Calculated properties

Formula, Space group, System, Theory, Calculated band gap E_g [eV]
Cu4Ge2TeSSe4, #8, 1/1 superlattice, HSEsol, 0.7